| crystal | space group | theory | lifetime of electrons 15 eV above the conduction bottom by G0W0 [fs] |
|---|---|---|---|
| orthorhombic Li2MgGeO4 | Pmn21, no. 31 | G₀W₀@r²SCAN | 6.26 |